Simulation summary

compound & symmetry & case & theory & result \\
\hline
SnWS$_2$Se$_2$ & No. 156 & - & rev-vdW-DF2 & electronic density of states near the Fermi level (within about 0.4 eV) 0.253 states/eV per atom \\
MnZn$_5$O$_6$ & No. 156 & -1.5% uniaxial strain along [11-20] & PBE & electronic density of states near the Fermi level (within about 0.4 eV) 0.058 states/eV per atom; near-E$_F$ spin polarization 66.80 %; largest single-site spin moment (m$_{max}$) 4.316 μ_B; energy difference ΔE with respect to the unstrained lattice 0.995 meV atom⁻¹; uniaxial stress σ (positive in tension) -1.586 GPa \\